{"formula": "noncrystalline SiO₂ with a mixed termination of Me3SiO (2.1 per nm²) and OH (2.1 per nm²)", "case": "etch step (*O)3Si(OSi(CH3)3) + HCl(g) → (*O)2SiCl(OSi(CH3)3) + *OH (HCl breaking the Si-O back bond), surface Si with pre-reaction bonds to O of 1.59, 1.61, 1.65 and 1.65 Å, of which the 1.65 Å one breaks, lateral cell area 1.45 nm²", "xc": "RPBE//r2SCAN+rVV10", "remark": "r2SCAN+rVV10 missed its lab check on barriers; one patch of a glass that a learned potential made; one site of one small amorphous model", "Ea (from the adsorbed state) [eV]": 1.84, "relative TS energy (separated reactants = 0) [eV]": 1.82, "reverse activation energy [eV]": 2.81}